DFT (LDA) gives Mg-doped, O-deficient tetragonal HfO₂ (P42/nmc) with Mg on 6.25% of cation sites and compensating vacancies on 3.12% of O sites (εxx = εyy = +2% referred to the polar phase's (111) plane, this phase's own lowest-energy orientation, one SQS realization, Hf₃₀Mg₂O₆₂) (remark: not checked against measurements; the tetragonal cell is distorted, and is tetragonal only on average) a pseudocubic lattice parameter, shortest axis of 5.033 Å, a middle pseudocubic lattice parameter of 5.039 Å and a longest pseudocubic lattice parameter of 5.113 Å.

DFT-PBEsol gives Al-doped antipolar orthorhombic Pbca ZrO₂ with 6.25% Al on the cation sites and 1.56% charge-compensating O vacancies on the O sites (εxx = εyy = -1% referred to the polar phase's (111) plane, this phase's own lowest-energy orientation, one SQS realization, Zr₃₀Al₂O₆₃) (remark: not checked against measurements) a pseudocubic lattice parameter, shortest axis of 5.017 Å, a middle pseudocubic lattice parameter of 5.055 Å and a longest pseudocubic lattice parameter of 5.200 Å.

DFT (LDA) predicts that monoclinic (P21/c) Hf0.5Zr0.5O2 with Ca on 6.25% of the cation sites and compensating vacancies on 3.12% of the O sites (clamped to the polar phase's (001) plane at 0% biaxial strain, in its own lowest orientation, one quasi-random Hf15Zr15Ca2O62 cell) (remark: not checked against measurements) has a pseudocubic lattice parameter, shortest axis of 5.002 Å, a middle pseudocubic lattice parameter of 5.201 Å and a longest pseudocubic lattice parameter of 5.246 Å.

DFT (LDA) predicts that the P21/c monoclinic phase of Hf₀.₅Zr₀.₅O₂ with C dopants occupying 6.25% of cation sites (fully relaxed Hf₁₅Zr₁₅C₂O₆₄ supercell, one special quasi-random structure) (remark: not checked against measurements) has a pseudocubic lattice parameter, shortest axis of 5.101 Å, a middle pseudocubic lattice parameter of 5.114 Å and a longest pseudocubic lattice parameter of 5.259 Å.

r2SCAN+rVV10 predicts that polar Pca2₁ orthorhombic HfO₂ (epitaxial constraint: polar phase (001), biaxial strain -2%, orientation chosen by lowest energy for this phase) (remark: not checked against measurements) has a pseudocubic lattice parameter, shortest axis of 4.918 Å, a middle pseudocubic lattice parameter of 5.126 Å and a longest pseudocubic lattice parameter of 5.248 Å.

DFT-HSE06 predicts that m-Hf₀.₅Zr₀.₅O₂ (space group P21/c) with substitutional Y at 12.5% and Ge at 6.25% of cation sites plus charge-compensating vacancies at 3.12% of O sites (fully relaxed Hf₁₃Zr₁₃Y₄Ge₂O₆₂ supercell, one special quasi-random structure) (remark: not checked against measurements) has a pseudocubic lattice parameter, shortest axis of 5.173 Å, a middle pseudocubic lattice parameter of 5.189 Å and a longest pseudocubic lattice parameter of 5.330 Å.

DFT-r2SCAN gives Mg-doped antipolar orthorhombic Pbca Hf₀.₅Zr₀.₅O₂ with 6.25% Mg on the cation sites and 3.12% charge-compensating O vacancies on the O sites (fully relaxed Hf₁₅Zr₁₅Mg₂O₆₂ supercell, one special quasi-random structure) (remark: not checked against measurements) a pseudocubic lattice parameter, shortest axis of 5.029 Å, a middle pseudocubic lattice parameter of 5.104 Å and a longest pseudocubic lattice parameter of 5.211 Å.

DFT-PBEsol gives the P21/c monoclinic phase of Hf₀.₅Zr₀.₅O₂ with La dopants at 12.5% of cation sites and charge-neutralizing O vacancies at 3.12% of sites (εxx = εyy = 0% referred to the polar phase's (001) plane, this phase's own lowest-energy orientation, one SQS realization, Hf₁₄Zr₁₄La₄O₆₂) (remark: not checked against measurements) a pseudocubic lattice parameter, shortest axis of 5.106 Å, a middle pseudocubic lattice parameter of 5.279 Å and a longest pseudocubic lattice parameter of 5.342 Å.

DFT-HSE06 gives the P21/c monoclinic phase of ZrO₂ with Yb dopants at 18.8% of cation sites and charge-neutralizing O vacancies at 4.69% of sites (fully relaxed Zr₂₆Yb₆O₆₁ supercell, one special quasi-random structure) (remark: not checked against measurements; the monoclinic phase is strongly distorted) a pseudocubic lattice parameter, shortest axis of 5.199 Å, a middle pseudocubic lattice parameter of 5.202 Å and a longest pseudocubic lattice parameter of 5.334 Å.

DFT-r2SCAN gives Lu-doped antipolar orthorhombic Pbca ZrO₂ with 12.5% Lu on the cation sites and 3.12% charge-compensating O vacancies on the O sites (fully relaxed Zr₂₈Lu₄O₆₂ supercell, one special quasi-random structure) (remark: not checked against measurements) a pseudocubic lattice parameter, shortest axis of 5.092 Å, a middle pseudocubic lattice parameter of 5.137 Å and a longest pseudocubic lattice parameter of 5.262 Å.

DFT-PBEsol gives antipolar orthorhombic (Pbca) Hf0.5Zr0.5O2 with Ti on 6.25% of the cation sites (clamped to the polar phase's (001) plane at -3% biaxial strain, in its own lowest orientation, one quasi-random Hf15Zr15Ti2O64 cell) (remark: not checked against measurements) a pseudocubic lattice parameter, shortest axis of 4.864 Å, a middle pseudocubic lattice parameter of 5.077 Å and a longest pseudocubic lattice parameter of 5.257 Å.

DFT-r2SCAN predicts that Y-doped, O-deficient tetragonal Hf₀.₅Zr₀.₅O₂ (P42/nmc) with Y on 6.25% of cation sites and compensating vacancies on 1.56% of O sites (εxx = εyy = -2% referred to the polar phase's (001) plane, this phase's own lowest-energy orientation, one SQS realization, Hf₁₅Zr₁₅Y₂O₆₃) (remark: not checked against measurements) has a pseudocubic lattice parameter, shortest axis of 4.965 Å, a middle pseudocubic lattice parameter of 5.141 Å and a longest pseudocubic lattice parameter of 5.172 Å.